DFT (PBEsol) run on CaPdAlSi2 (I-4m2) finished: incompressibility = 102 GPa
SOGGA11 run on Sn2GeSe3 (P3m1) (remark: doubtful: differences from other cells or methods may come from unequal k-meshes, smearings or other settings) finished: incompressibility = 71 GPa
DFT (PBEsol) run on NbWAl (Cmcm) finished: incompressibility = 200 GPa
PET-OMat-S (machine-learned potential) run on In2GaAlSb4 (Pm) finished: incompressibility = 41 GPa
HSE06 hybrid DFT run on Nb4B2SnO (P-6m2) finished: incompressibility = 194 GPa
DFT (PBEsol) run on Mg4ZnS2Te3 (Imm2) finished: incompressibility = 46 GPa
MACE-MPA-0 (machine-learned potential) run on MgNbAl4 (F-43m) finished: incompressibility = 108 GPa
rVV10 run on Hf2SSe2Te (P3m1) finished: incompressibility = 34 GPa